DFT results

At the GGA-PBEsol level, the molybdenum tungsten oxide MoWO₆ [P4mm] (uniaxial strain ∥ [110]: -0.8%) shows a volume of 14 Å³/atom.
At the HSE level, the barium indium vanadium fluoride BaInVF₆ [P312] shows a volume of 20 Å³/atom.